Simulation summary

Crystal  System  Functional  Remark  ECoN(Ca)  max. Ca displacement from ideal site [Å]  max. O displacement from ideal site [Å]
B1 CaO with 8 substitutional Ba on the Ca sublattice per 16-formula-unit supercell  one quasi-random cell, stress-free, space group P1  r2SCAN+rVV10  not checked against measurements  5.2  0.36  0.41